Formula & System & Theory & Remark & Mixing enthalpy ΔH_mix with respect to PbBi2Te4 and PbSb2Te4 in the same 2D structure [meV atom⁻¹] \\
\hline
Pb3Bi2Sb4Te12 & sheet & r2SCAN & doubtful: the cell and its end members may not have kept one structure & -0.989 \\
Pb3BiSb5Te12 & sheet & MACE-MPA-0 (machine-learned potential) & doubtful: the cell and its end members may not have kept one structure & -0.542 \\